At the rev-vdW-DF2 level, the reaction Ru(dmbd)(CO)3* → Ru(CH3C(CH)C(CH2)CH3)(CO)3* + H* on Ru(10-15) (dmbd: 2,3-dimethylbutadiene) (remark: it probably has a faster way to split) shows a net Bader charge on the adsorbate in the transition state of -1.23 e and a zero-point correction to the forward barrier of -0.15 eV.